Simulation summary

HSE06 configuration-coordinate curves, with band edges from PBE+U shifted to HSE06 predicts that Ba in 6 nm of Al6Ga16In14N36 has a capture barrier for electrons of 0.119 eV.